DFT results

r2SCAN+rVV10 on rescaled r2SCAN geometries predicts that P trapped at a vacancy of Al in Al-Sc compound Al$_{3}$Sc (space group Pm$\bar{3}$m, no. 221) (P coordinated by 4 Sc and 8 Al, vacancy formation energy included, P from PH$_{3}$ releasing H$_{2}$, removed Al referenced to elemental Al) (remark: not checked against measurements) has an E$_{sol}$ (no ZPE) of 0.21 eV and a solution energy including r2SCAN zero-point energy of 0.00 eV.